DFT results

Crystal, Space group, Case, Functional, Result
monoclinic AcRuO4Cl, C2/m, Mössbauer signal from 99Ru nuclei, r²SCAN, Ru isomer shift relative to Ru metal 0.43 mm/s; e²qQ for Ru 0.13 mm/s; ruthenium electric field gradient (V_zz) 1.62 ×10²¹ V/m²; (V_xx − V_yy)/V_zz at the Ru site 0.52
tetragonal V4MnRu, P4/mmm, Mössbauer signal from 99Ru nuclei, r²SCAN, Ru isomer shift relative to Ru metal 0.14 mm/s; e²qQ for Ru -0.23 mm/s; ruthenium electric field gradient (V_zz) -2.96 ×10²¹ V/m²; (V_xx − V_yy)/V_zz at the Ru site 0.00
cubic RuRhCuGe, F-43m, Mössbauer signal from 99Ru nuclei, r²SCAN, Ru isomer shift relative to Ru metal -0.61 mm/s; e²qQ for Ru 0.00 mm/s
tetragonal Sc5RuIn4, P4/mmm, Mössbauer signal from 99Ru nuclei, r²SCAN, Ru isomer shift relative to Ru metal -0.02 mm/s; e²qQ for Ru 0.70 mm/s; ruthenium electric field gradient (V_zz) 8.98 ×10²¹ V/m²; (V_xx − V_yy)/V_zz at the Ru site 0.00
Rb2RuBr2F4, P-1, 99Ru Mössbauer spectrum, r²SCAN, Ru isomer shift relative to Ru metal -0.32 mm/s; e²qQ for Ru 1.42 mm/s; ruthenium electric field gradient (V_zz) 18.4 ×10²¹ V/m²; (V_xx − V_yy)/V_zz at the Ru site 0.26
TlMnRuO6, P312, 99Ru Mössbauer spectrum, r²SCAN, Ru isomer shift relative to Ru metal 0.08 mm/s; e²qQ for Ru 0.15 mm/s; ruthenium electric field gradient (V_zz) 1.90 ×10²¹ V/m²; (V_xx − V_yy)/V_zz at the Ru site 0.90
triclinic C9H10ClN3O5Ru, P-1, Mössbauer signal from 99Ru nuclei, r²SCAN+rVV10, Ru isomer shift relative to Ru metal -0.08 mm/s; e²qQ for Ru 0.60 mm/s; ruthenium electric field gradient (V_zz) 7.71 ×10²¹ V/m²; (V_xx − V_yy)/V_zz at the Ru site 0.73
NdRuSi3, I4mm, 99Ru Mössbauer spectrum, r²SCAN, Ru isomer shift relative to Ru metal -0.14 mm/s; e²qQ for Ru -0.18 mm/s; ruthenium electric field gradient (V_zz) -2.36 ×10²¹ V/m²; (V_xx − V_yy)/V_zz at the Ru site 0.00
tetragonal YFeRuB2, I-4m2, Mössbauer signal from 99Ru nuclei, r²SCAN, Ru isomer shift relative to Ru metal 0.04 mm/s; e²qQ for Ru 0.36 mm/s; ruthenium electric field gradient (V_zz) 4.60 ×10²¹ V/m²; (V_xx − V_yy)/V_zz at the Ru site 0.00
cubic Nb15Ru, Pm-3m, Mössbauer signal from 99Ru nuclei, r²SCAN, Ru isomer shift relative to Ru metal 0.04 mm/s; e²qQ for Ru 0.00 mm/s
orthorhombic MgRuSb, Pnma, Mössbauer signal from 99Ru nuclei, r²SCAN, Ru isomer shift relative to Ru metal -0.57 mm/s; e²qQ for Ru -0.23 mm/s; ruthenium electric field gradient (V_zz) -3.01 ×10²¹ V/m²; (V_xx − V_yy)/V_zz at the Ru site 0.65
monoclinic YRuF6, C2/m, Mössbauer signal from 99Ru nuclei, r²SCAN, Ru isomer shift relative to Ru metal -0.78 mm/s; e²qQ for Ru -1.93 mm/s; ruthenium electric field gradient (V_zz) -25.0 ×10²¹ V/m²; (V_xx − V_yy)/V_zz at the Ru site 0.01
trigonal SrRuVO6, P3, Mössbauer signal from 99Ru nuclei, r²SCAN, Ru isomer shift relative to Ru metal 0.05 mm/s; e²qQ for Ru 0.12 mm/s
cubic YRu2Zn20, Fd-3m, Mössbauer signal from 99Ru nuclei, r²SCAN, Ru isomer shift relative to Ru metal -0.44 mm/s; e²qQ for Ru -0.65 mm/s; ruthenium electric field gradient (V_zz) -8.37 ×10²¹ V/m²; (V_xx − V_yy)/V_zz at the Ru site 0.00
tetragonal Ru2GaSn, P4/mmm, Mössbauer signal from 99Ru nuclei, r²SCAN, Ru isomer shift relative to Ru metal -0.71 mm/s; e²qQ for Ru -0.06 mm/s; ruthenium electric field gradient (V_zz) -0.75 ×10²¹ V/m²; (V_xx − V_yy)/V_zz at the Ru site 0.57
tetragonal LiRu2B2, P4/mbm, Mössbauer signal from 99Ru nuclei, r²SCAN, Ru isomer shift relative to Ru metal -0.38 mm/s; e²qQ for Ru 0.16 mm/s; ruthenium electric field gradient (V_zz) 2.08 ×10²¹ V/m²; (V_xx − V_yy)/V_zz at the Ru site 0.69
trigonal RhRuNbO6, P-31c, Mössbauer signal from 99Ru nuclei, r²SCAN, Ru isomer shift relative to Ru metal -0.27 mm/s; e²qQ for Ru 0.52 mm/s; ruthenium electric field gradient (V_zz) 6.70 ×10²¹ V/m²; (V_xx − V_yy)/V_zz at the Ru site 0.00
orthorhombic PrRuSn, Pnma, Mössbauer signal from 99Ru nuclei, r²SCAN, Ru isomer shift relative to Ru metal -0.48 mm/s; e²qQ for Ru 0.57 mm/s; ruthenium electric field gradient (V_zz) 7.30 ×10²¹ V/m²; (V_xx − V_yy)/V_zz at the Ru site 0.31
orthorhombic NbNiRuPt, Pmmm, Mössbauer signal from 99Ru nuclei, r²SCAN, Ru isomer shift relative to Ru metal -0.14 mm/s; e²qQ for Ru -0.41 mm/s; ruthenium electric field gradient (V_zz) -5.29 ×10²¹ V/m²; (V_xx − V_yy)/V_zz at the Ru site 0.94
tetragonal Zr5Ru, P4/mmm, Mössbauer signal from 99Ru nuclei, r²SCAN, Ru isomer shift relative to Ru metal -0.03 mm/s; e²qQ for Ru -0.01 mm/s
Ca2RuAl3, R-3m, 99Ru Mössbauer spectrum, r²SCAN, Ru isomer shift relative to Ru metal -0.37 mm/s; e²qQ for Ru 0.04 mm/s; ruthenium electric field gradient (V_zz) 0.47 ×10²¹ V/m²; (V_xx − V_yy)/V_zz at the Ru site 0.00
cubic RuIn4, Im-3m, Mössbauer signal from 99Ru nuclei, r²SCAN, Ru isomer shift relative to Ru metal -0.61 mm/s; e²qQ for Ru 0.00 mm/s
Ti2RuAl3, P63/mmc, 99Ru Mössbauer spectrum, r²SCAN, Ru isomer shift relative to Ru metal -0.12 mm/s; e²qQ for Ru 0.15 mm/s; ruthenium electric field gradient (V_zz) 2.00 ×10²¹ V/m²; (V_xx − V_yy)/V_zz at the Ru site 0.00
La5RuBi2, Pnma, 99Ru Mössbauer spectrum, r²SCAN+rVV10, Ru isomer shift relative to Ru metal 0.30 mm/s; e²qQ for Ru -0.63 mm/s; ruthenium electric field gradient (V_zz) -8.16 ×10²¹ V/m²; (V_xx − V_yy)/V_zz at the Ru site 0.20
tetragonal CaCoRuAs2, I-4m2, Mössbauer signal from 99Ru nuclei, r²SCAN, Ru isomer shift relative to Ru metal -0.44 mm/s; e²qQ for Ru 0.13 mm/s; ruthenium electric field gradient (V_zz) 1.69 ×10²¹ V/m²; (V_xx − V_yy)/V_zz at the Ru site 0.00
tetragonal RuAl3, P42/mnm, Mössbauer signal from 99Ru nuclei, r²SCAN, Ru isomer shift relative to Ru metal -0.19 mm/s; e²qQ for Ru -0.20 mm/s; ruthenium electric field gradient (V_zz) -2.60 ×10²¹ V/m²; (V_xx − V_yy)/V_zz at the Ru site 0.86
tetragonal HfRu2Zn, P4/mmm, Mössbauer signal from 99Ru nuclei, r²SCAN, Ru isomer shift relative to Ru metal -0.32 mm/s; e²qQ for Ru -0.02 mm/s; ruthenium electric field gradient (V_zz) -0.26 ×10²¹ V/m²; (V_xx − V_yy)/V_zz at the Ru site 0.00
tetragonal Sr2NiRuO6, I4/m, Mössbauer signal from 99Ru nuclei, r²SCAN, Ru isomer shift relative to Ru metal 0.25 mm/s; e²qQ for Ru -0.20 mm/s; ruthenium electric field gradient (V_zz) -2.53 ×10²¹ V/m²; (V_xx − V_yy)/V_zz at the Ru site 0.00
cubic MgRu2Sb, Fm-3m, Mössbauer signal from 99Ru nuclei, r²SCAN, Ru isomer shift relative to Ru metal -0.71 mm/s; e²qQ for Ru 0.00 mm/s
monoclinic MnRuIr3, C2/m, Mössbauer signal from 99Ru nuclei, r²SCAN, Ru isomer shift relative to Ru metal -0.12 mm/s; e²qQ for Ru -0.11 mm/s; ruthenium electric field gradient (V_zz) -1.38 ×10²¹ V/m²; (V_xx − V_yy)/V_zz at the Ru site 0.30
orthorhombic La3RuAg, Pnma, Mössbauer signal from 99Ru nuclei, r²SCAN, Ru isomer shift relative to Ru metal 0.33 mm/s; e²qQ for Ru -0.64 mm/s; ruthenium electric field gradient (V_zz) -8.29 ×10²¹ V/m²; (V_xx − V_yy)/V_zz at the Ru site 0.96
Ba2NiRuSi2, P-4m2, 99Ru Mössbauer spectrum, r²SCAN+rVV10, Ru isomer shift relative to Ru metal -0.21 mm/s; (V_xx − V_yy)/V_zz at the Ru site 0.00